{"formula": "tetragonal Be2SiC2", "sg": "P-4m2, no. 115", "case": "(100) surface plane", "xc": "r2SCAN", "surface formation energy [J m-2]": 1.89}
{"formula": "monoclinic Ba3Sr2Ge2N6", "sg": "C2/m, no. 12", "xc": "HSE06", "enthalpy of formation [eV/atom]": -0.50}
{"formula": "hexagonal scandium tantalum nitride ScTaN2", "sg": "P6_3/mmc, no. 194", "case": "(10-13) surface plane", "xc": "r2SCAN", "surface formation energy [J m-2]": 2.62}
{"formula": "cubic V6SiAs", "sg": "F4_132, no. 210", "xc": "r²SCAN+rVV10", "average volume per atom [Å³ per atom]": 12.8}
{"formula": "ScTaO4", "sg": "I-4m2", "xc": "r2SCAN", "enthalpy of formation [eV/atom]": -3.45}
{"formula": "rhombohedral magnesium silver boride Mg2AgB2", "sg": "R-3m, no. 166", "case": "spin-orbit: if heavy", "xc": "anisotropic Eliashberg theory in r²SCAN", "Tc (anisotropic Eliashberg, r2SCAN, any SOC correction included) [K]": 28.6}
{"formula": "cubic barium cadmium niobium oxide Ba2CdNbO6", "sg": "Fm-3m, no. 225", "xc": "r2SCAN", "theoretical density [g/cm^3]": 6.50, "E_hull (compound itself excluded from the hull) [meV atom⁻¹]": 82, "atomization energy per atom [eV/atom]": 5.44, "DOS at the Fermi level [per eV per atom]": 0.35}
{"formula": "monoclinic aluminum tantalum oxide AlTaO4", "sg": "P2/c, no. 13", "xc": "r²SCAN with the gap of HSE06, with independent particles", "max. principal optical refractive index extrapolated to zero photon energy": 2.08, "effective single-oscillator energy [eV]": 9.7}
{"formula": "Y3Zr9Pt9Au3Sb16", "sg": "R3", "xc": "r2SCAN", "theoretical Kane parameter Ep for the transition across the lowest direct bandgap [eV]": 0.14}
{"formula": "cubic scandium zirconium carbide ScZr3C4", "sg": "Pm-3m, no. 221", "xc": "PBEsol", "electron-phonon resistivity at room temperature along the direction of highest conductivity [μΩ-cm]": 7.28, "ρ_max/ρ_min over crystal directions": 1.00, "resistivity due to phonon scattering at 77 K, calculated with Ziman's formula [μΩ-cm]": 0.30, "temperature coefficient of resistivity (TCR) due to electron-phonon scattering at room temperature [% per K]": 0.520, "Drude scattering time τ at room temperature [fs]": 26.6, "ħω_p (PBEsol) [eV]": 5.03}
{"formula": "cubic tantalum molybdenum cobalt boride Ta2MoCo20B6", "sg": "Fm-3m, no. 225", "xc": "r2SCAN", "magnetic moment per atom [μB per atom]": 0.82}
{"formula": "HgVO3", "sg": "P-1", "case": "(01-2) surface", "xc": "r2SCAN", "VBM depth below vacuum [eV]": 6.71}